formula & case & functional & remark & shortest intracluster Re–Re distance [angstrom] & shortest adsorbate–S(surface) distance [angstrom] & Bader charge transfer from the cluster to the support (positive when the cluster loses electrons) [e] & Σm_Hirshfeld over the cluster atoms (spin only) [μB] & cluster/support interaction energy with the isolated cluster kept at its adsorbed geometry (positive for attraction) [eV] \\
\hline
a 2-atom Re cluster on monolayer 1T-SnS2 & lowest form found, including any reaction with the surface & r2SCAN+rVV10 & it reacts with the surface, and a lower structure may well be missing & 2.65 & 2.19 & 1.25 & 1.4 & 9.83 \\